Simulation summary

According to r2SCAN+rVV10, Ag$_2$Ga$_2$SSe$_3$ (space group P3m1) (on the lattice of In2Ga2SSe3) has a N(E) within ~0.2 eV of E$_F$ of 0.391 states/eV per atom. At the r2SCAN level, CoPd3GeSi3 (space group Pm) shows a N(E) within ~0.2 eV of E$_F$ of 0.271 states/eV per atom. According to BLYP, an atomically thin sheet of Ga$_2$SeTe$_2$ has a N(E) within ~0.2 eV of E$_F$ of 0.395 states/eV per atom. At the AM05 level, WMoCo$_2$ (space group Cmmm) shows a N(E) within ~0.2 eV of E$_F$ of 0.614 states/eV per atom and an average electron speed at the Fermi level of 4.799 10⁵ m/s. At the r2SCAN level, Ni$_2$AlAs (space group Pmn2$_1$) (+1.6% biaxial strain in the (001) plane, other dimensions held) shows a N(E) within ~0.2 eV of E$_F$ of 0.305 states/eV per atom. According to PBE, MoRuN$_2$ (space group P3m1) has a N(E) within ~0.2 eV of E$_F$ of 0.604 states/eV per atom. At the revTPSS level, Pt$_4$GeSi$_3$ (space group Pm) shows a N(E) within ~0.2 eV of E$_F$ of 0.233 states/eV per atom. At the LDA level, Sc$_2$ZrNbAg$_4$ (space group Pmm2) shows a N(E) within ~0.2 eV of E$_F$ of 0.977 states/eV per atom. According to PW91, Nb3Ti2N5 (space group I4/mmm) (on the lattice of Hf3Ti2N5) has a N(E) within ~0.2 eV of E$_F$ of 0.488 states/eV per atom. At the WC level, Sn3Te2 (space group P21/m) shows a N(E) within ~0.2 eV of E$_F$ of 0.356 states/eV per atom. According to LDA, SnSi$_3$C$_2$Ge$_2$ (space group Pmm2) has a N(E) within ~0.2 eV of E$_F$ of 0.233 states/eV per atom. According to PBE, Hf$_2$Ag (space group I4/mmm) has a N(E) within ~0.2 eV of E$_F$ of 0.410 states/eV per atom and an average electron speed at the Fermi level of 4.694 10⁵ m/s. According to PBEsol, NbWMo6 (space group Pmmm) (+3.6% uniaxial strain along [100]) has a N(E) within ~0.2 eV of E$_F$ of 0.544 states/eV per atom. At the PBE+D3(BJ) level, NbWS$_3$Te (space group P3m1) (+3% biaxial strain in the (0001) plane, other dimensions held) shows a N(E) within ~0.2 eV of E$_F$ of 0.763 states/eV per atom, a strain energy of 7.116 meV atom⁻¹ and a mean in-plane normal stress in the tension-positive convention of 2.559 GPa. According to PBE, Ag$_2$Sb (space group P4/nmm) has a N(E) within ~0.2 eV of E$_F$ of 0.366 states/eV per atom. At the WC level, HfTiSi2 (space group P21/m) (-1.2% biaxial strain in the (001) plane) shows a N(E) within ~0.2 eV of E$_F$ of 0.283 states/eV per atom. At the PBE level, HgY (space group Pm-3m) shows a N(E) within ~0.2 eV of E$_F$ of 1.058 states/eV per atom, an average electron speed at the Fermi level of 3.550 10⁵ m/s, a G$_H$ of 27.35 GPa, an E$_{VRH}$ of 72.03 GPa, a C$_{11}$ of 89.95 GPa and a C$_{12}$ of 53.30 GPa. At the PBEsol level, NiPd (space group R-3m) (at 3 GPa) shows a N(E) within ~0.2 eV of E$_F$ of 1.557 states/eV per atom, an average electron speed at the Fermi level of 2.982 10⁵ m/s, a spin polarization ratio near the Fermi energy of -75.74 % and a maximum site-projected spin moment of 0.840 μ_B. According to WC, Nb$_2$Si$_3$C$_3$Sn$_2$ (space group P3m1) has a N(E) within ~0.2 eV of E$_F$ of 0.672 states/eV per atom. According to LDA, HfTiN$_2$ (space group C2/m) has a N(E) within ~0.2 eV of E$_F$ of 0.398 states/eV per atom. According to PBEsol+SOC, NiRu (space group Pm-3m) (at 1.5 GPa) has a N(E) within ~0.2 eV of E$_F$ of 1.144 states/eV per atom and an average electron speed at the Fermi level of 4.063 10⁵ m/s. At the LDA level, an atomically thin sheet of NbSnS$_4$ (+0.75% uniaxial strain in its plane, at right angles to a shortest lattice vector) shows a N(E) within ~0.2 eV of E$_F$ of 0.442 states/eV per atom, a strain energy of 0.456 meV atom⁻¹ and a 2D uniaxial stress σ (positive in tension) of 0.532 N/m. At the WC level, WAs$_2$ (space group P6$_2$22) shows a N(E) within ~0.2 eV of E$_F$ of 0.511 states/eV per atom. At the r2SCAN level, VWN$_2$ (space group Pmm2) (-1.6% uniaxial strain along [001]) shows a N(E) within ~0.2 eV of E$_F$ of 0.461 states/eV per atom, an average electron speed at the Fermi level of 4.069 10⁵ m/s, a strain energy of 4.791 meV atom⁻¹ and a σ$_{uniaxial}$ (tensile > 0) of -10.06 GPa.